First-principles data

Task: estimate the DFT (r2SCAN) result for B1 cadmium oxide (uniaxial [001] strain of -1.5%).
Answer: energy relative to the unstrained cell 1.394 meV/atom and uniaxial stress, positive in tension -2.326 GPa

Q: What does MS0 give for InCsI3 in R-3, rhombohedral (under biaxial strain of +1.5% in the (0001) plane)?
A: The energy relative to the unstrained cell is 1.460 meV/atom and the mean in-plane stress, positive in tension is 0.333 GPa.

Task: estimate the PET-MAD-S 1.6 (machine-learned potential) result for RbAgBr3 in I4/m (+2% uniaxial strain along [100]).
Answer: energy relative to the unstrained cell 0.373 meV/atom and uniaxial stress, positive in tension 0.275 GPa

Q: What does PET-OMAD-S (machine-learned potential) give for chalcopyrite copper aluminum ditelluride (under biaxial strain of -3% in the (001) plane)?
A: The energy relative to the unstrained cell is 9.750 meV/atom and the mean in-plane stress, positive in tension is -2.072 GPa.

Q: What does DFT-PBEsol give for calcium ferrite-type CaAl2O4 (under biaxial strain of +3% in the (001) plane)?
A: The energy relative to the unstrained cell is 18.98 meV/atom and the mean in-plane stress, positive in tension is 10.27 GPa.

Task: estimate the MACE-MPA-0+D3(BJ) (machine-learned potential) result for β-TeO2 in Pbca (-3% biaxial strain in the (001) plane).
Answer: energy relative to the unstrained cell 8.189 meV/atom and mean in-plane stress, positive in tension -2.785 GPa

Q: What does DFT (r2SCAN) give for wolframite-type GaTaO4 in P2/c (+1% biaxial strain in the (010) plane)?
A: The energy relative to the unstrained cell is 2.529 meV/atom and the mean in-plane stress, positive in tension is 3.804 GPa.

Q: What does rMS-RPBEl give for In6P4AsSb in P3m1, trigonal (under biaxial strain of -2% in the (0001) plane)?
A: The energy relative to the unstrained cell is 8.891 meV/atom and the mean in-plane stress, positive in tension is -2.490 GPa.

Q: What does rev-vdW-DF2 give for TlInCl6 in C2 (-3.6% biaxial strain in the (001) plane, other dimensions held)?
A: The energy relative to the unstrained cell is 13.93 meV/atom and the mean in-plane stress, positive in tension is -2.162 GPa.

Task: estimate the Stillinger-Weber (force field) result for CdZn5Se4Te2 in P31m (+1.6% biaxial strain in the (0001) plane).
Answer: energy relative to the unstrained cell 5.344 meV/atom and mean in-plane stress, positive in tension 2.051 GPa

Q: What does PET-OMat-S (machine-learned potential) give for Sn2Ag3Ni3 in P4mm, tetragonal (under biaxial strain of -1.2% in the (001) plane) (remark: doubtful: it relaxed to a cell whose proportions differ from the given one's by over 8%)?
A: The energy relative to the unstrained cell is 0.858 meV/atom and the mean in-plane stress, positive in tension is -0.793 GPa.

Task: estimate the MACE-MPA-0 (machine-learned potential) result for CdRuNi2C in P4/mmm (+1.5% uniaxial strain along [100]).
Answer: energy relative to the unstrained cell 1.360 meV/atom and uniaxial stress, positive in tension 2.355 GPa

Task: estimate the optPBE-vdW result for Hg4BeTe5 in I-4, tetragonal (under biaxial strain of +2.4% in the (001) plane).
Answer: energy relative to the unstrained cell 4.209 meV/atom and mean in-plane stress, positive in tension 0.827 GPa

Task: estimate the MACE-MPA-0 (machine-learned potential) result for NbLa3O7 in Cmcm, orthorhombic (+2.4% strain along [010], no Poisson relaxation).
Answer: energy relative to the unstrained cell 4.268 meV/atom and uniaxial stress, positive in tension 3.680 GPa

Task: estimate the DFT (LDA) result for MnLaGe in P4/nmm, tetragonal (+2% strain along [001], no Poisson relaxation).
Answer: energy relative to the unstrained cell 1.874 meV/atom and uniaxial stress, positive in tension 1.454 GPa

Task: estimate the DFT (r2SCAN) result for Pt3O4 (platinum(II,IV) oxide) in Pm-3n, cubic (uniaxial [001] strain of -1%).
Answer: energy relative to the unstrained cell 0.914 meV/atom and uniaxial stress, positive in tension -2.182 GPa

Task: estimate the DFT-PBEsol result for Cu3FeHf4 in Pmmm, orthorhombic (under biaxial strain of +2.4% in the (001) plane) (remark: doubtful).
Answer: energy relative to the unstrained cell 11.82 meV/atom

Task: estimate the DFT (r2SCAN) result for KSbF6 in Fm-3m (+1.5% uniaxial strain along [001], other dimensions held).
Answer: energy relative to the unstrained cell 0.211 meV/atom and uniaxial stress, positive in tension 0.621 GPa

Q: What does PET-OMAD-S (machine-learned potential) give for Nb3TiCN3 in P3m1, trigonal (under biaxial strain of -0.8% in the (0001) plane)?
A: The energy relative to the unstrained cell is 1.062 meV/atom and the mean in-plane stress, positive in tension is -2.068 GPa.

Q: What does DFT (LDA) give for ZnHgSSe in R3m, rhombohedral (under biaxial strain of -3% in the (0001) plane)?
A: The energy relative to the unstrained cell is 13.31 meV/atom and the mean in-plane stress, positive in tension is -3.162 GPa.

Task: estimate the OFR2 result for Sn4AgAuPd2 in P-3m1, trigonal (uniaxial [0001] strain of +1.5%) (remark: doubtful).
Answer: energy relative to the unstrained cell 0.877 meV/atom

Q: What does MACE-MPA-0 (machine-learned potential) give for TaZrScO6 in P42nm, tetragonal (+1.5% shear, axes [001] and [110])?
A: The energy relative to the unstrained cell is 0.762 meV/atom and the shear stress is 1.296 GPa.

Task: estimate the DFT (r2SCAN) result for SnO2 in Fd-3m (-3.6% uniaxial strain along [110], other dimensions held).
Answer: energy relative to the unstrained cell 12.67 meV/atom and uniaxial stress, positive in tension -7.267 GPa

Q: What does PET-MAD-S 1.6 (machine-learned potential) give for Nb5TaC6 in R32, rhombohedral ((0001) plane strained biaxially by -1.5%, remaining dimensions unchanged)?
A: The energy relative to the unstrained cell is 12.70 meV/atom and the mean in-plane stress, positive in tension is -10.89 GPa.

Task: estimate the PET-OMat-S (machine-learned potential) result for InGeP in P3m1, trigonal ((0001) plane strained biaxially by +1.5%, remaining dimensions unchanged).
Answer: energy relative to the unstrained cell 4.787 meV/atom and mean in-plane stress, positive in tension 1.919 GPa

Q: What does rev-vdW-DF2 give for C2N2 (cyanogen) in Pbca, orthorhombic (under biaxial strain of +1% in the (001) plane)?
A: The energy relative to the unstrained cell is -0.119 meV/atom and the mean in-plane stress, positive in tension is 0.099 GPa.

Task: estimate the DFT (r2SCAN) result for Sn2Pb3Si3 in Amm2 (-1.5% biaxial strain in the (001) plane).
Answer: energy relative to the unstrained cell 3.271 meV/atom and mean in-plane stress, positive in tension -1.131 GPa

Q: What does PET-OMat-S (machine-learned potential) give for zinc-blende SiGe (uniaxial [001] strain of +1%)?
A: The energy relative to the unstrained cell is 0.751 meV/atom and the uniaxial stress, positive in tension is 1.063 GPa.

Task: estimate the DFT (r2SCAN) result for GeSe2 (germanium diselenide) in Fdd2, orthorhombic (+5.4% shear, axes [100] and [010]).
Answer: energy relative to the unstrained cell 3.716 meV/atom and shear stress 0.721 GPa

Q: What does CHGNet 0.3.0 (machine-learned potential) give for Bi4CrTe7 in C2/m, monoclinic ((010) plane strained biaxially by +1.6%, remaining dimensions unchanged)?
A: The energy relative to the unstrained cell is 1.906 meV/atom and the mean in-plane stress, positive in tension is 0.516 GPa.

Q: What does SevenNet-0 (machine-learned potential) give for TlOsBr6 in R-3m, rhombohedral (+1.5% strain along [11-20], no Poisson relaxation)?
A: The energy relative to the unstrained cell is 0.156 meV/atom and the uniaxial stress, positive in tension is 0.091 GPa.

Task: estimate the PET-OMat-S (machine-learned potential) result for rhombohedral lanthanum aluminate (+3% shear, axes [0001] and [11-20]).
Answer: energy relative to the unstrained cell 2.211 meV/atom and shear stress 2.589 GPa